First-principles data

Formula	Space group	Method	Remark	Heat of formation [eV atom⁻¹]
TiCu2SeTe2	#36	DFT-r2SCAN	-	-0.48
cubic double perovskite InKCs2Cl6	-	PBEsol+D3(BJ)	doubtful: it includes the strain energy of another functional's geometry	-1.96
ordered MoSe0.75Te1.25	#6	DFT-r2SCAN	doubtful: it includes the strain energy of another functional's geometry	-0.44
V2Mg3O8	#166	DFT-r2SCAN	-	-2.73
Al3Fe2Si	#227	DFT-r2SCAN	-	-0.25
InNi8	#139	DFT (LDA)	doubtful: it includes the strain energy of another functional's geometry	0.04
ordered Cd0.5Hg0.5S	#156	PET-OMat-S (machine-learned potential)	-	-0.38
Ga4In3CdZn4	#107	DFT (LDA)	doubtful: it includes the strain energy of another functional's geometry	0.08
ordered Ba0.75Sr0.25O	#38	DFT-HSE06	-	-2.57
ordered Mg0.75Zn0.25Se	#215	r2SCAN+SOC	-	-1.30
Zr4TaS10	C2/m	PET-MAD-S 1.6 (machine-learned potential)	doubtful: it includes the strain energy of another functional's geometry	-1.70
AgNbHf2	#123	SevenNet-l3i5 (machine-learned potential)	doubtful: it relaxed to a cell whose proportions differ from the given one's by over 8%	-0.07
Cu2Sn2P3Sb	C2	DFT-r2SCAN	-	-0.02
In2Au5Sb2	#164	DFT-r2SCAN	-	-0.09
CuPt5Mg4	#123	r2SCAN+SOC	doubtful: it includes the strain energy of another functional's geometry	-0.72
Al2Rh3IrW2	#107	RPA@r2SCAN	-	-0.62